With DFT-PBEsol, we obtain for ZrMoN$_{2}$ [P$\bar{6}$m2] (+2% (0001) biaxial strain) a strain along the (0001) plane normal of -1.076 %. With DFT-PBE, we obtain for TiWMo2Si8 [I-4m2] a ΔH$_{f}$ of -0.43 eV per atom. With Vashishta (force field), we obtain for high quartz (silica) (uniaxial [11$\bar{2}$0] strain of +2%) an energy difference ΔE with respect to the unstrained lattice of 1.141 meV per atom and a σ (uniaxial, tension positive) of 1.359 GPa. Calculations on In3P2As [Pmm2] with DFT-r2SCAN yield a volume per atom of 26.6 Å3/atom.